First-principles data

diamond cubic Si (Fd-3m), C on Si's site next to a vacancy of Si, charge +1, spin 1/2, about C3v symmetry, nucleus: Si with 4 Si at 2.35 to 2.36 Å, 5.55 Å from the atom with the most spin, mean of 3 alike
functional: HSE
remark: sensitive to the k-mesh; the isotropic part lacks core polarization
isotropic ²⁹Si hyperfine coupling a: -6.43 MHz
axial ²⁹Si hyperfine coupling b (A∥ = a + 2b): -1.91 MHz